Computed values

At the PBEsol level, the (100) surface plane of PtNiGe (Pmmn) (5.6 Å thick) shows a N(E) within ~0.2 eV of E_F of 0.578 states/eV per atom.